1. amorphous Al2O3 between TaN(001) electrodes, O atom (bonded to 3 Al at 1.74 to 1.90 Å; 3.6 Å into the amorphous Al2O3 from the electrode's outer plane) in a stack: LAK ΔSCF on r2SCAN geometries (remark: atoms' shifts narrowly missed their lab check; one small model of the interface; the stack has a lower, rebuilt form; the oxide's binding energies are probably too high) O 1s CEBE (zero at EF, scale calibrated to one measured line) 532.38 eV